Simulation summary

MS2 gives YZn2GaAl (space group Imm2) an average DOS within approximately ±0.2 eV of the Fermi level of 0.192 states/eV per atom. PBEsol gives CaIrSn (space group P4/nmm) a formation energy of -0.6 eV atom⁻¹. r2SCAN predicts that Y2Au2Zn (space group Cmmm) has an average DOS within approximately ±0.2 eV of the Fermi level of 0.708 states/eV per atom. HSE06 gives Cd3HgS4 (space group Cmmm) a volume of 21 Å³ per atom. PET-OMat-S (machine-learned potential) gives Pt4Au (space group C2/m) a volume of 16 Å³ per atom. PET-OMat-S (machine-learned potential) predicts that CdGaAsSe (space group R3m) has a K_0 of 49 GPa. PBEsol gives CsKRb2Br4F4 (space group Amm2) a formation energy of -1.9 eV atom⁻¹. PBEsol gives BaLaAu2As2 (space group P-3m1) (remark: doubtful) a (ρλ)_c of 447.7 10⁻¹⁶ Ω m².